Simulation summary

Ag₂MgTe₂ (space group P4₂/nmc, No. 137) | HSE06 | least vertical distance from the electrons' band to the next, near its edge, in HSE06, up to 5 eV 1.52 eV | greater of the two carriers' density-of-states masses in HSE06 0.35 mₑ
SiP (space group P63/mmc) | HSE06 | least vertical distance from the electrons' band to the next, near its edge, in HSE06, up to 5 eV 0.06 eV | limited density-of-states mass of the electrons in HSE06 1.06 mₑ
α-gallium germanium telluride, carriers: both | HSE06 | least vertical distance from the electrons' band to the next, near its edge, in HSE06, up to 5 eV 0.56 eV | hole mass in HSE06, in the lightest direction 0.10 mₑ | hole mass in HSE06, in the heaviest direction 0.55 mₑ | assured density-of-states mass of the holes in HSE06 0.27 mₑ | complexity factor of the holes in HSE06 1.4 | assured complexity factor of the holes in HSE06 1.4
Tl₂BaTe₂ (space group R3̄m, No. 166) | HSE06 | least vertical distance from the electrons' band to the next, near its edge, in HSE06, up to 5 eV 0.66 eV | mean mass of the heavier carrier in HSE06 0.41 mₑ
LiBaP (space group P6₃/mmc, No. 194) | HSE06 | least vertical distance from the electrons' band to the next, near its edge, in HSE06, up to 5 eV 0.27 eV | limited density-of-states mass of the electrons in HSE06 0.48 mₑ
HgGa2Si6Se2 (space group R-3m) | HSE06 | least vertical distance from the electrons' band to the next, near its edge, in HSE06, up to 5 eV 0.25 eV | limited density-of-states mass of the electrons in HSE06 1.10 mₑ
In4Al2S9 (space group P63cm), carriers: electrons | HSE06 | least vertical distance from the electrons' band to the next, near its edge, in HSE06, up to 5 eV 0.00 eV | limited density-of-states mass of the electrons in HSE06 1.74 mₑ
GeOsS (space group Pmn21) | HSE06 | least vertical distance from the electrons' band to the next, near its edge, in HSE06, up to 5 eV 0.53 eV
ordered MgSe₀.₇₅S₀.₂₅ (space group R3̄m, No. 166) | HSE06 | least vertical distance from the electrons' band to the next, near its edge, in HSE06, up to 5 eV 1.22 eV | limited density-of-states mass of the electrons in HSE06 0.65 mₑ
HgSe (mercury selenide) (space group Pnma, No. 62), carriers: electrons | HSE06 | least vertical distance from the electrons' band to the next, near its edge, in HSE06, up to 5 eV 0.00 eV
NdZnPO (space group R3̄m, No. 166) | HSE06 (remark: without spin-orbit coupling) | least vertical distance from the electrons' band to the next, near its edge, in HSE06, up to 5 eV 0.37 eV
Li₃YP₂ (space group P3̄m1, No. 164) | HSE06 | least vertical distance from the electrons' band to the next, near its edge, in HSE06, up to 5 eV 2.26 eV | limited density-of-states mass of the electrons in HSE06 0.91 mₑ
CuHg₂AlS₄ (space group I4̄, No. 82) | HSE06 | least vertical distance from the electrons' band to the next, near its edge, in HSE06, up to 5 eV 1.81 eV
ilmenite-type ZnTiO3 (space group R-3), carriers: electrons | HSE06 | least vertical distance from the electrons' band to the next, near its edge, in HSE06, up to 5 eV 0.11 eV
Be₂SnP₂Se (space group I4̄m2, No. 119) | HSE06 | least vertical distance from the electrons' band to the next, near its edge, in HSE06, up to 5 eV 0.36 eV
Bi2Ti2O7 (space group Fd-3m) | HSE06 | least vertical distance from the electrons' band to the next, near its edge, in HSE06, up to 5 eV 0.04 eV
BeSnP2 (space group Pna21) | HSE06 | least vertical distance from the electrons' band to the next, near its edge, in HSE06, up to 5 eV 0.02 eV
Hg3TeI4 (space group Cc) | HSE06 | least vertical distance from the electrons' band to the next, near its edge, in HSE06, up to 5 eV 0.21 eV | mean mass of the heavier carrier in HSE06 1.14 mₑ
monoclinic arsenic triselenide, carriers: electrons | HSE06 | least vertical distance from the electrons' band to the next, near its edge, in HSE06, up to 5 eV 0.04 eV
SrTa₂O₆ (strontium metatantalate) (space group P4/mmm, No. 123), carriers: electrons | HSE06 | least vertical distance from the electrons' band to the next, near its edge, in HSE06, up to 5 eV 0.08 eV
half-Heusler TiNiSi | HSE06 | least vertical distance from the electrons' band to the next, near its edge, in HSE06, up to 5 eV 0.93 eV
ScSb₃Te₆ (space group R3̄m, No. 166) | HSE06 | least vertical distance from the electrons' band to the next, near its edge, in HSE06, up to 5 eV 0.01 eV | limited density-of-states mass of the electrons in HSE06 0.52 mₑ
In₃AsS₃ (space group Cm, No. 8) | HSE06 | least vertical distance from the electrons' band to the next, near its edge, in HSE06, up to 5 eV 1.05 eV | limited density-of-states mass of the electrons in HSE06 0.16 mₑ
Sn₅PoTe₄ (space group R3m, No. 160) | HSE06 | least vertical distance from the electrons' band to the next, near its edge, in HSE06, up to 5 eV 0.37 eV
ScSbTe₂I₂ (space group C2/m, No. 12), carriers: electrons | HSE06 | least vertical distance from the electrons' band to the next, near its edge, in HSE06, up to 5 eV 0.32 eV | limited density-of-states mass of the electrons in HSE06 0.64 mₑ
LiCu2Si3P3S3 (space group P31m), carriers: electrons | HSE06 | least vertical distance from the electrons' band to the next, near its edge, in HSE06, up to 5 eV 0.40 eV
ScIn₅Se₃S₆ (space group P6₃cm, No. 185), carriers: electrons | HSE06 | least vertical distance from the electrons' band to the next, near its edge, in HSE06, up to 5 eV 0.00 eV | limited density-of-states mass of the electrons in HSE06 1.47 mₑ
GaAl₂Si₂As₃ (space group P6₃mc, No. 186) | HSE06 | least vertical distance from the electrons' band to the next, near its edge, in HSE06, up to 5 eV 0.00 eV | limited density-of-states mass of the electrons in HSE06 1.59 mₑ
ScAlO3 (space group C2/m) | HSE06 | least vertical distance from the electrons' band to the next, near its edge, in HSE06, up to 5 eV 0.27 eV | limited density-of-states mass of the electrons in HSE06 1.11 mₑ
ZnGa2GeP4 (space group I-42m) | HSE06 | least vertical distance from the electrons' band to the next, near its edge, in HSE06, up to 5 eV 0.15 eV
Ga₂Al₇As₉ (space group P6₃cm, No. 185), carriers: electrons | HSE06 | least vertical distance from the electrons' band to the next, near its edge, in HSE06, up to 5 eV 0.00 eV | limited density-of-states mass of the electrons in HSE06 0.20 mₑ
CdIn₃AsSe₄ (space group P1, No. 1) | HSE06 | least vertical distance from the electrons' band to the next, near its edge, in HSE06, up to 5 eV 2.68 eV